First-principles data

Formula & Space group & Case & Theory & Result \\
\hline
In2Ba4Te2Se5 & P4/mbm & (100) facet & r2SCAN+rVV10 & ionization energy 4.98 eV \\
InZnAsTe & I2_12_12_1 & temperature: 300 & r²SCAN & lattice thermal conductivity in its best direction at 300 K by the Boltzmann equation in r2SCAN 7.94 W/(m K); mean lattice thermal conductivity with one isotope of each element at 300 K by the Boltzmann equation in r2SCAN 7.50 W/(m K); share of the heat-carrying phonons' scattering that is by four-phonon collisions at 300 K by the Boltzmann equation in r2SCAN 12.1 %; free path beyond which half of the heat is carried at 300 K by the Boltzmann equation in r2SCAN 133.3 nm; lattice thermal conductivity along a at 300 K by the Boltzmann equation in r2SCAN 7.91 W/(m K); lattice thermal conductivity along b at 300 K by the Boltzmann equation in r2SCAN 7.94 W/(m K) \\
Al2W3Si4 & C2 & - & r2SCAN, from the Fermi surface & mean plasma frequency 2.80 eV \\
SbSiTe3 & R-3 & temperature: 300, bands: hse06, carriers: holes, doping: 19 & r2SCAN's bands fitted to HSE06's (with spin-orbit coupling) & band gap of the bands used, in HSE06 with spin-orbit coupling 0.66 eV \\
Cu2In2Te3S & C2 & - & HSE & net moment 0.00 μB/atom \\
TiSnB2O6 & R-3 & - & r²SCAN & volume 11.1 Å³/atom \\
Ge2SiAs3 & C2/m & - & r2SCAN with spin-orbit coupling & inversion energy by r2SCAN (negative if inverted) 1.09 eV \\
MgCu2GeTeSe3 & Cm & - & Boltzmann equation in r2SCAN & share of the lattice thermal conductivity that is tunnelling between modes at 300 K by the Boltzmann equation in r2SCAN 2.39 %; ratio of the best direction's lattice thermal conductivity to the worst's at 300 K by the Boltzmann equation in r2SCAN 1.20; lattice thermal conductivity in its worst direction at 300 K by the Boltzmann equation in r2SCAN 3.97 W/(m K); mean width of the phonons, as a share of their frequency, in r2SCAN at 300 K 2.2 %; mean lattice thermal conductivity at 300 K by the Boltzmann equation in r2SCAN 4.38 W/(m K) \\
wurtsalt ZrZnN2 & P3m1 & temperature: 300, grain: 2, mass of: Zn, mass: 28.0 & Boltzmann equation in r2SCAN, with Zn's mass set to 28 & mean lattice thermal conductivity in grains of 2 nm at 300 K by the Boltzmann equation in r2SCAN, with one element's mass changed 1.57 W/(m K) \\
Ga3Co & P4_2/mnm & (111) facet, no spin & r²SCAN & work function 4.30 eV \\
cristobalite-type BPO4 & I-4 & - & r²SCAN & highest vibration at Γ, without the longitudinal shift 1129 cm⁻¹; strongest Raman line between 120 and 400 cm⁻¹ 239 cm⁻¹; scattering efficiency of the strongest Raman line between 120 and 400 cm⁻¹ 10.1 10⁻⁹ per cm and steradian; share of the strongest Raman line between 120 and 400 cm⁻¹ in the spectrum's area 10 %; scattering efficiency of all the Raman lines between 120 and 400 cm⁻¹, longitudinal ones aside 10.1 10⁻⁹ per cm and steradian \\
Zn2HgTe3 & Imm2 & (100) facet & r²SCAN & surface energy 0.25 J/m2 \\